Crystal & Symmetry & Case & Functional & Remark & Result \\
\hline
Ir$_{4}$Si$_{5}$ & P2$_{1}$/m & CB electrons & HSE06 + SOC & - & 300 K Seebeck coefficient when doped to 1e+18 carriers per cubic centimeter -1 uV/K; 300 K Seebeck coefficient when doped to 1e+19 carriers per cubic centimeter -1 uV/K; 300 K Seebeck coefficient when doped to 1e+20 carriers per cubic centimeter -1 uV/K \\
Li3Ni2OsO6 & C2/m & 189Os Mössbauer spectrum & r²SCAN & - & osmium nuclear quadrupole coupling e²Qq -2.64 mm/s; Os-site V$_{zz}$ -3.71 ×10²¹ V/m²; asymmetry parameter η of the Os EFG tensor 0.89 \\
ScCoAs2 & P4/nmm & - & r2SCAN + SOC & - & magnetocrystalline anisotropy constant -0.14 MJ/m³; MAE -0.058 meV per magnetic atom \\
Cu$_{2}$AuAl & I4/mmm & Au-197 Moessbauer spectrometry & r²SCAN & - & quadrupole splitting ΔE$_{Q}$ of Au -1.91 mm/s; Au-site V$_{zz}$ -18.0 ×10²¹ V/m²; asymmetry parameter η of the Au EFG tensor 0.00 \\
RbAgOsCl$_{6}$ & P1 & - & r2SCAN+rVV10 & - & m$_{e}$* along a 2.3 m_0 \\
(O$_{2}$)RhF$_{5}$ & C2/m & - & r2SCAN+rVV10 & - & volume 13.4 Å³/atom \\
SrNiAuSn$_{2}$ & P4/nmm & Au-197 Moessbauer spectrometry & r²SCAN & - & quadrupole splitting ΔE$_{Q}$ of Au -0.60 mm/s; Au-site V$_{zz}$ -5.63 ×10²¹ V/m²; asymmetry parameter η of the Au EFG tensor 0.00 \\
BaCa$_{2}$S$_{3}$ & P$\bar{3}$m1 & - & r2SCAN+rVV10 and r2SCAN & - & hole polaron effective mass 1.1 m_0 \\
NaCuZrS3 & Cmcm & - & HSE06 + SOC & - & a-axis electrical conductivity per relaxation time σ/τ of the undoped material at 600 K 3.1e-05 ×10¹⁸ per Ω m s; undoped electrical conductivity over relaxation time along the b axis at 600 K 1e-06 ×10¹⁸ per Ω m s; intrinsic electrical conductivity in the c direction divided by the relaxation time at 600 K 6.1e-06 ×10¹⁸ per Ω m s \\
HfZr2Fe3 & P4/mmm & - & r²SCAN & - & bandwidth of the spin-wave dispersion 403 meV; maximum magnon velocity 70 km/s \\
Na2TlReCl8 & P2/m & - & r2SCAN+rVV10 shifted to the HSE06 gap & - & linear absorption coefficient (direct transitions, 589 nm) 21 per μm \\
rhombohedral Ti$_{8}$C$_{5}$(01$\bar{1}$2) deposited on TaN(11$\bar{2}$0) [P$\bar{6}$2m] & - & - & r2SCAN+rVV10 & - & contact potential across the interface -1.50 eV \\
a-Ti$_{0.7}$Si$_{0.3}$O$_{1.22}$N$_{0.52}$ deposited on 4H-SiC & - & - & r²SCAN & a learned potential made the glass & gate dielectric density 3.204 g cm⁻³; high-frequency dielectric constant of the insulator 4.787 \\
V2CrAl & P4/mmm & - & r²SCAN & The state that began with all its spins parallel has lost its moments, and lies 38 meV per spin above this order in r2SCAN, which is far less than parallel spins do in the model. So its spins don't follow the model, and none of these values can be relied on & Néel point 1380 K; molecular-field ordering temperature 2090 K; Weiss temperature θ$_{W}$ -2960 K; bandwidth of the spin-wave dispersion 892 meV; maximum magnon velocity 110 km/s; lowest spin-wave speed c$_{min}$ 50 km/s \\
Hf$_{2}$FeIr & P4/mmm & - & r2SCAN + SOC & - & Hf orbital moment for magnetization along the c axis -0.019 μB; Ir orbital moment for magnetization along the c axis 0.033 μB; Hf orbital moment for magnetization along [110] -0.026 μB \\
V2FePd & P4/mmm & - & r2SCAN + SOC & - & Fe orbital moment for magnetization along the c axis 0.027 μB; Fe orbital moment for magnetization along the a axis 0.020 μB \\
PbC$_{12}$N$_{4}$H$_{10}$Cl$_{2}$ & P$\bar{1}$ & - & r2SCAN + SOC & - & undoped thermopower at 900 K with ∇T along the direction of best electrical conduction -622 uV/K; zero-doping Seebeck coefficient at 900 K in the second most conductive principal direction 444 uV/K; intrinsic thermopower along the third most conductive direction at 900 K 275 uV/K \\
Co$_{2}$ZnIn$_{5}$ & P4$_{2}$/m & - & r²SCAN & - & Curie temperature (Tc) 136 K; spin-wave exchange stiffness D 1070 meV Å²; exchange stiffness constant A$_{ex}$ 2.7 pJ/m \\
HfRuPtGa & I$\bar{4}$m2 & - & r²SCAN & - & Hf-site V$_{zz}$ -4.19 ×10²¹ V/m²; Hf NQCC (absolute value) 342 MHz; Hf NQR frequency ν$_{NQR}$ (highest line) 73.2 MHz \\
BaCu$_{2}$O$_{4}$ & I4$_{1}$/a & p-type transport & HSE06 + SOC & - & peak relaxation-time-normalized power factor at 300 K 21 ×10¹⁰ W/(m K² s); peak relaxation-time-normalized power factor at 600 K 23 ×10¹⁰ W/(m K² s); peak relaxation-time-normalized power factor at 900 K 23 ×10¹⁰ W/(m K² s) \\
Fe$_{2}$TiAl & P4/mmm & - & r2SCAN + SOC & - & Fe orbital moment for magnetization along the c axis 0.041 μB; Ti orbital moment for magnetization along the c axis -0.023 μB; Al orbital moment for magnetization along the c axis -0.002 μB; Fe orbital moment for magnetization along the a axis 0.059 μB; Ti orbital moment for magnetization along the a axis -0.018 μB; Al orbital moment for magnetization along the a axis -0.002 μB \\
NiRh$_{4}$ZnGa$_{2}$ & P4/mmm & - & r2SCAN + SOC & - & Rh orbital moment for magnetization along the c axis 0.016 μB; Rh orbital moment for magnetization along the a axis 0.014 μB \\
Zr4FeSi & P4/mcc & - & r²SCAN & - & mean spins by Hirshfeld partitioning (Fe) 2.04 μB \\
SrCaZn & P4/nmm & - & r²SCAN & - & ω$_{p}$ 3.28 eV; rms band velocity at the Fermi level 4.89 ×10⁵ m/s; interconnect figure of merit ρλ 25.2 ×10⁻¹⁶ Ω m²; minimum plasma frequency 2.25 eV; maximum plasma frequency 3.68 eV; resistivity × MFP along the best axis 20.6 ×10⁻¹⁶ Ω m² \\